Calculated properties

formula & space group & system & functional & remark & result \\
\hline
CaMgMo3O8 & P63mc & temperature: 300 & Boltzmann equation in PET-MAD, on a structure that the potential relaxed and DFT didn't & - & mean phonon thermal conductivity κ_ph at 300 K from the Peierls-Boltzmann equation with a learned interatomic potential 7.76 W m-1 K-1; phonon thermal conductivity in the direction of highest conductivity at 300 K from Boltzmann transport calculations with an ML potential 10.04 W m-1 K-1; smallest eigenvalue of κ_lat (ML potential, phonon BTE, T = 300 K) 3.20 W m-1 K-1; lattice thermal conductivity anisotropy ratio κ_max/κ_min at 300 K (BTE, machine-learned potential) 3.14; isotropic average of κ_l at 300 K in the absence of isotopic disorder (MLFF-based Boltzmann transport calculation) 7.99 W m-1 K-1; average phonon linewidth-to-frequency ratio at 300 K from the Boltzmann transport equation with a machine-learned interatomic potential 2.00 % \\
Al2La2O11Sr3 & I4/mmm & - & r2SCAN & - & crystal density 5.52 g/cm^3; energy above the lowest-energy combination of other phases 35 meV per atom; cohesive energy of the solid 5.88 eV/atom \\
BiKMg2Se & P21/c & - & HSE06 & - & theoretical bandgap energy 1.65 eV \\
BiGaO2 & R-3m & - & r2SCAN & - & intermediate principal plasma energy normalized to the largest 1; flat-surface solar absorptance 37 %; daylight transmittance at a film thickness of 10 nm 64 %; plasmonic FOM (−Re ε/Im ε) at 633 nm 2.43; optical reflectivity at a wavelength of 633 nm 62 %; ΔR between polarizations at 633 nm 72 points \\
2H-tungsten(IV) selenide & - & - & PBEsol, with the gap widened to HSE06's & - & ion-clamped dielectric constant (E_g increased to the HSE06 value) 11.0; static relative permittivity ε_r with the bandgap opened to match HSE06 11.2 \\
LuNa2S2 & P-3m1 & spin-orbit: if heavy & Ziman's formula (on r2SCAN's electron-phonon coupling, with PBEsol's spin-orbit correction) & - & temperature coefficient of the phonon-limited resistivity at 300 K (r2SCAN, with any spin-orbit correction) 0.354 % per K \\
SrGeO3 & Pm-3m & (211) surface & r2SCAN & - & E_surf 1.00 J/m² \\
ilmenite nickel titanium oxide & R-3 & - & HSE06 & with a line 83% as strong at 539 cm⁻¹ & wavenumber of the most intense infrared band calculated with HSE06 306 cm⁻¹ \\
As5Bi3CdGe3O24 & P3 & temperature: 300 & HSE06 & - & κ_L along the highest-κ_L direction (BTE, HSE06, 300 K) 7.00 W m-1 K-1; average lattice thermal conductivity without isotope scattering at 300 K from the Boltzmann transport equation using HSE06 5.58 W m-1 K-1; four-phonon scattering fraction for heat-carrying phonons at 300 K (BTE, HSE06) 6.0 %; thermal-conductivity-weighted median phonon mean free path at 300 K from HSE06 BTE calculations 16.2 nm; lattice thermal conductivity along the a axis at 300 K from the Boltzmann transport equation with HSE06 7.00 W m-1 K-1; BTE-calculated LTC along the b axis at 300 K using HSE06 7.00 W m-1 K-1 \\
Cs2GeIS4Sb & P21 & - & r2SCAN+rVV10 & - & crystal density 3.93 g/cm^3; energy above the lowest-energy combination of other phases 12 meV per atom; cohesive energy of the solid 3.42 eV/atom \\
P2SSc3 & P-3m1 & - & r2SCAN & - & bulk modulus B_0 101 GPa \\
Cu2Ag6Zn3Si2 & P4/mmm & - & r2SCAN & - & crystal density 8.57 g/cm^3; energy above the lowest-energy combination of other phases 88 meV per atom; cohesive energy of the solid 2.94 eV/atom; DOS at the Fermi level 0.25 per eV per atom \\
AuO2Sc & R-3m & - & r2SCAN & - & mean screening shift of the O 1s core level 1.17 eV \\
Ac2O2S & P-3m1 & (01-11) facet & r2SCAN & - & valence band maximum below the vacuum level 4.79 eV \\
CuLi3S8 & R-3 & - & r2SCAN & - & ΔR between polarizations at 633 nm 4 points; average interband ε_2 from 800 to 2500 nm 8.8; volume-normalized absorption cross-section of a small spherical particle in water, averaged over λ = 700–1350 nm 34.4 μm² per μm³; volume-normalized absorption cross-section of a small spherical particle in water, averaged over λ = 400–700 nm 10.6 μm² per μm³ \\
Ag2Al2STe3 & C2 & - & AMSET without the carriers' screening of phonons (r2SCAN's bands fitted to HSE06's, with spin-orbit coupling) & - & polar optical phonon (POP) fraction of intrinsic hole scattering at 600 K 93 %; best-to-worst-axis S²σ ratio at 600 K from AMSET, at the hole concentration that maximises the best-axis S²σ 4.0; maximum p-type power factor along the best axis at 600 K from AMSET 10.5 μW/(cm K²); σ (p = 10¹⁹ cm⁻³, 600 K, AMSET) 21 S/cm; AMSET carrier mobility at a p-type doping level of 10¹⁹ cm⁻³ and T = 600 K 13 cm²/Vs \\